Crystal, Case, Method, Remark, Result
wurtzite ZnO with Li on 4.17% of the cation sites and In on 4.17% of the cation sites, "stress-free, one quasi-random Zn44Li2In2O48 cell, lowest unconstrained path found for polarization reversal in 48 formula units", DFT-LDA, not checked against measurements, switching barrier 61.5 meV per formula unit
wurtzite AlN with Ca on 4.17% of the cation sites and O on 4.17% of the anion sites, "stress-free, one quasi-random Al46Ca2N46O2 cell, uniform polarization reversal through the layered hexagonal structure", r²SCAN, not checked against measurements, "switching barrier 223.5 meV per formula unit; energy of the reversed state relative to the start, with the dopants left in place 3.2 meV per formula unit; spontaneous polarization (half the charge switched along c) 129.1 μC/cm²"
polar orthorhombic (Pca21) Hf0.5Zr0.5O2 with Sc on 3.12% of the cation sites and Ta on 3.12% of the cation sites, "stress-free, one quasi-random Hf15Zr15ScTaO64 cell, uniform polarization reversal with oxygen crossing the cation planes, through Pbcm", GGA-PBEsol, not checked against measurements, "switching barrier 151.8 meV per formula unit; energy of the reversed state relative to the start, with the dopants left in place 0.3 meV per formula unit; spontaneous polarization (half the charge switched along c) 67.3 μC/cm²"
scandium-doped wurtzite AlN (33.3% of cation sites), "(0001) film at -2% biaxial strain, one quasi-random Al32Sc16N48 cell, uniform polarization reversal through the layered hexagonal structure", DFT-LDA, not checked against measurements, "switching barrier 325.5 meV per formula unit; energy of the reversed state relative to the start, with the dopants left in place 1.2 meV per formula unit"
wurtzite ZnO with Mg on 16.7% of the cation sites, "(0001) film at +2% biaxial strain, one quasi-random Zn40Mg8O48 cell, uniform polarization reversal through the layered hexagonal structure", r2SCAN+rVV10, not checked against measurements, "switching barrier 124.8 meV per formula unit; energy of the reversed state relative to the start, with the dopants left in place -0.1 meV per formula unit"
lanthanum-doped wurtzite Al0.75Sc0.25N (8.33% of cation sites), "(0001) film at -2% biaxial strain, one quasi-random Al32Sc12La4N48 cell, lowest unconstrained path found for polarization reversal in 48 formula units", HSE06 on r2SCAN+rVV10 geometries, not checked against measurements, switching barrier 58.6 meV per formula unit
polar orthorhombic (Pca21) Hf0.5Zr0.5O2 with Mg on 3.12% of the cation sites and compensating vacancies on 1.56% of the O sites, "(111) film at -3% biaxial strain, one quasi-random Zr16Hf15MgO63 cell, uniform polarization reversal with oxygen crossing the cation planes, through Pbcm", GGA-PBEsol, not checked against measurements, "switching barrier 124.2 meV per formula unit; energy of the reversed state relative to the start, with the dopants left in place 1.5 meV per formula unit; spontaneous polarization (half the charge switched along c) 66.3 μC/cm²"
indium-doped wurtzite GaN (33.3% of cation sites), "(0001) film at +1% biaxial strain, one quasi-random Ga32In16N48 cell, uniform polarization reversal through the layered hexagonal structure", GGA-PBEsol, not checked against measurements, "switching barrier 452.6 meV per formula unit; energy of the reversed state relative to the start, with the dopants left in place 0.1 meV per formula unit; spontaneous polarization (half the charge switched along c) 120.0 μC/cm²"